First-principles data

Formula; Symmetry; Theory; E_f [eV/atom]
Ca₂Se; R3̄m; PBE; -1.29
ThCr2Si2-type Co₂Si₂Sr; -; r²SCAN; -0.46